Simulation summary

PET-OMAD-S (machine-learned potential) run on ScAlN2 in R3m, ε_biax = +3% in the (0001) plane, all other strains zero finished: lowest optical-branch frequency at the BZ center (negative for an imaginary mode) = 179.2 1/cm
PET-MAD-S 1.6 (machine-learned potential) run on TiPtAuLi in I-4m2, at the lattice parameters of TiPtAuCu finished: lowest optical-branch frequency at the BZ center (negative for an imaginary mode) = 82.71 1/cm
PET-OMAD-S+D3(BJ) (machine-learned potential) run on NbOCl2Br in C2/m finished: lowest optical-branch frequency at the BZ center (negative for an imaginary mode) = -78.43 1/cm
DFT-PBEsol run on Hg4S3Se in R3m (remark: metallic, and in good metals electrons carry most of the heat; the lattice part leaves out scattering by electrons, so may be too high) finished: lowest optical-branch frequency at the BZ center (negative for an imaginary mode) = 19.09 1/cm, direction-averaged lattice contribution to the thermal conductivity at 300 K = 0.926 W/(m·K), κph(300 K) perpendicular to the c axis = 0.974 W/(m·K), mean κ_lat of the monoisotopic crystal at T = 300 K = 0.929 W/(m·K)
PET-OMAD-S (machine-learned potential) run on Nb3Pd in Pm-3n, at the lattice parameters of V3Pd finished: lowest optical-branch frequency at the BZ center (negative for an imaginary mode) = 153.2 1/cm
DFT (r2SCAN) run on LaAgSi in I4_1md, ε_biax = +2.4% in the (001) plane, all other strains zero finished: lowest optical-branch frequency at the BZ center (negative for an imaginary mode) = 60.96 1/cm
hybrid DFT (HSE06) run on PdB in I4/mmm finished: lowest optical-branch frequency at the BZ center (negative for an imaginary mode) = 92.82 1/cm
hybrid DFT (HSE06) run on MgAlIn2 in I-4m2 finished: lowest optical-branch frequency at the BZ center (negative for an imaginary mode) = 84.46 1/cm